Simulation summary

4H-SiC (P63mc), C on Si's site next to a vacancy of Si, 4H polytype, charge -3, spin 1/2, on the hexagonal site of Si and the quasi-cubic site of Si, about Cs symmetry, nucleus: C with 4 C at 1.57 to 1.69 Å, part of the defect, 1.57 Å from the atom with the most spin / HSE / isotropic ¹³C hyperfine coupling constant: -30.3 MHz / ¹³C anisotropic hyperfine parameter b (A∥ = a + 2b): 0.79 MHz / integrated spin magnetization in the atom's Voronoi volume: -0.013 electrons / atomic s spin population ρ_s (PAW sphere): -0.005 electrons / p-orbital spin population in the atom's PAW sphere: -0.022 electrons